First-principles data

According to SCAN+rVV10, GdBaO6I (space group P312) has a highest spin magnetic moment among all atomic sites of 6.828 μB.
At the mBEEF level, FeBaSeO6 (space group P312) shows a highest spin magnetic moment among all atomic sites of 1.706 μB.
At the BLYP+U level, the americium bromide AmBr2 (space group P21/c) shows a highest spin magnetic moment among all atomic sites of 6.601 μB.
At the vdW-DF-C09 level, MgCrF5 (space group C2/c) shows a highest spin magnetic moment among all atomic sites of 2.716 μB.
At the r2SCAN level, Cs2MnF6 (space group P-3m1) (-2% biaxial strain in the (0001) plane) shows a highest spin magnetic moment among all atomic sites of 2.777 μB.
According to PBEsol, Mn3Co4Pt (space group P-4m2) (remark: doubtful: a reported test of magnetic order or of stability may not show what is said of it) has a highest spin magnetic moment among all atomic sites of 2.860 μB.
According to HSE06, the sodium neptunium oxide Na3NpO4 (space group Fmmm) has a highest spin magnetic moment among all atomic sites of 1.757 μB.
At the r2SCAN level, MoSbF6 (space group R-3) (on the lattice of MoBiF6) shows a highest spin magnetic moment among all atomic sites of 2.595 μB and a median photon energy of the optical transitions of 8.305 eV.